Simulation summary

r²SCAN predicts that the O-H pair (O_i–H_i) in alpha-aluminum oxide (charge -1, C1 symmetry, local vibrational mode: the 3rd highest of 5, shared by the defect's O and H) has a fractional contribution of the defect's hydrogen atom to the kinetic energy of the mode of 0.51, a fraction of the mode's kinetic energy on one O atom 0.99 Å from the defect H atom of 0.20, a fractional contribution of the defect's oxygen atom to the kinetic energy of the mode of 0.15, a squared amplitude of the normalized mass-weighted eigenvector on one O atom at a distance of 2.14 Å from the defect O of 0.05 and an inclination to the c axis of the motion of the hydrogen atom in the defect of 74 °.
r²SCAN+rVV10 gives SiHMe3 adsorbed on β-Si3N4(0001) with 6.0 OH and 6.0 NH per nm² (non-dissociative adsorption, θ = 0.67 nm⁻²) (remark: the surface is metastable, as it has a lower form) a net charge of the adsorbed species by Bader partitioning of 0.03 e and a vacuum level shift upon adsorption of -0.26 eV.
B2GP-PLYP-D3(BJ)//ωB97X-D3(BJ) predicts that the electron-induced dipolar dissociation of gaseous TiF3Cl into Cl⁻ and TiF3⁺ (remark: not checked against measurements) has a reaction threshold energy from thermochemistry at 0 K of 9.91 eV.
optB88-vdW//rev-vdW-DF2 gives HF on O-precovered Mo(110) (6.2 O/nm²) (periodic surface cell of 1.12 square nanometres) (remark: the same calculation in rev-vdW-DF2 missed its lab check on clean surfaces) a chemisorption or physisorption energy (negative if bound) of -0.47 eV and a ΔE_ads relative to the clean surface (positive = weaker adsorption) of -0.15 eV.
RPBE//rev-vdW-DF2 predicts that H2 adsorbed on Al-terminated θ-CuAl2(001) precovered with 9.6 Cl per nm² (1.46 nm² cell) (remark: the same calculation in rev-vdW-DF2 missed its lab check on clean surfaces; the surface itself rearranges; the layer has a lower arrangement that the search missed; may include a further rebuilding of the surface) has a chemisorption or physisorption energy (negative if bound) of -0.05 eV and a ΔE_ads relative to the clean surface (positive = weaker adsorption) of -0.06 eV.
a collision-limit estimate on PBE0-D3(BJ) gives the gas-phase reaction GeF4(OMe2) → GeF4 + Me2O (remark: not checked against measurements; at the collision or kT/h limit) a log₁₀ of the upper-bound high-pressure-limit rate coefficient in s⁻¹ at 200 °C of 13.0.
HSE06 predicts that an O vacancy near the interface of monoclinic HfO2(001) on amorphous SiO2 (3.4 Å into the monoclinic HfO2 from interface 1, at a site bonded to 3 Hf) (remark: one site in one model; this method missed its lab check) has an E_t − E_V (0/-2, m-HfO2) of 5.31 eV, a thermodynamic transition level (0/-2) below the monoclinic HfO2 CBM of 0.37 eV, a thermodynamic charge-state transition energy (0/-2) measured from the valence band top of amorphous SiO2 of 5.87 eV and a (0/-2) charge transition level below the CBM of amorphous SiO2 of 1.61 eV.
PBEsol predicts that B randomly substituted for Si in tetragonal tungsten disilicide (I4/mmm) (5.8 defects per 100 lattice sites, i.e. 9% of the Si sublattice) has a mass per unit volume of 10.1 g cm⁻³ and a volume change relative to the perfect crystal with the same number of lattice sites (uncertainty at least 0.5 percentage points) of -2.4 %.
LAK on r²SCAN geometries gives an O atom (bonded to 2 In and 1 Ga at 1.85 to 2.10 Å) in a-In–Ga–Zn–O with cation ratio In:Ga:Zn = 3:1:1 (quenched sample no. 1, free of defects) (remark: such values missed their lab check; a learned potential made the glass) a NQCC C_Q for ¹⁷O of 4.19 MHz.
PBEsol on r²SCAN geometries predicts that the mean line of the regular O atoms 3 to 5.5 Å from the metal in the monoclinic ZrO2(010) in a stack of O-enriched TiN(001)/monoclinic ZrO2(010)/TiN(001) heterostructure (O excess of 5.5 nm⁻²) (remark: one small model of the interface) has a site-to-site standard deviation of the initial-state O 1s binding energy shift of 0.24 eV.
r²SCAN+rVV10 on rescaled rev-vdW-DF2 geometries predicts that Al-terminated γ-TiAl(110) with one Ti atom replaced by Ge at a depth of 4.2 Å (indexing convention: 4 atoms per unit cell) (remark: the same calculation in rev-vdW-DF2 missed its lab check on pure metals; the slab may have a lower magnetic state) has a substitutional formation energy E_form (Ge supplied by solid germanium, Ti removed to solid titanium) of 0.17 eV.
HISS gives O vacancy close to the Si(001)/SiO2 interface (0.0 Å into the Si from interface 1, total charge 0, reaction: Si-Si + HF → Si-F + H-Si) (remark: one path at one site in one model; an end point may not be fully relaxed; more than one step, with one saddle converged; not checked against measurements) an energy at the top of the minimum-energy path relative to the unreacted neutral site and isolated HF of 1.69 eV.
HSE06 predicts that the O-O pair (OAs–OAs) in zinc blende gallium arsenide (most stable configuration of each charge state) has a lowest principal elastic dipole moment at charge +2 and E_F = E_v (positive sign: defect expands the lattice) of -18.7 eV, a P_2 (principal elastic dipole components ordered P_1 ≤ P_2 ≤ P_3, positive = expansive), q = +2, E_F = E_VBM of -11.5 eV and a largest elastic dipole eigenvalue at charge +2, Fermi energy at the valence-band maximum (positive if the lattice expands) of -1.9 eV.
r²SCAN+rVV10 gives Pca2₁ ZrO2 with 6.25% Y on cation sites, compensated by vacancies on 1.56% of O sites (-3% biaxially strained (111) film, disorder represented by a single Zr30Y2O63 SQS, concerted polarization flip, polar and spacer layers exchanging roles) (remark: not checked against measurements) a ferroelectric switching energy barrier of 28.5 meV per formula unit, an E_reversed − E_initial (dopants fixed in place) of 20.1 meV per formula unit, a spontaneous polarization P_s (half the switched charge along c) of 53.0 μC/cm² and an out-of-plane spontaneous polarisation of 32.0 μC/cm².
PBEsol (partly with r²SCAN force constants) + T-matrix and Boltzmann transport gives a Hf substitutional on Ge (HfGe) in zinc blende GeSi (ordered configuration, 1×10²⁰ cm⁻³ neutral defects, Hf displaced from the lattice site on relaxation) (remark: the same calculation in r2SCAN missed its lab check; from a small supercell, whose images affect the defect strongly; the real, disordered material conducts heat much less well) a thermal conductivity (lattice part, 200 K) of 40.8 W/m-K, a thermal conductivity (lattice part, 400 K) of 24.4 W/m-K and a thermal conductivity (lattice part, 600 K) of 18.5 W/m-K.
RPBE//rev-vdW-DF2 gives the ring-opening step cyclo[CH(O)CHCHCHCH]* -> CHCHCHCHCHO* on the Ir(111) surface (remark: not checked against measurements) a reaction energy for separately adsorbed reactants and products of -0.05 eV.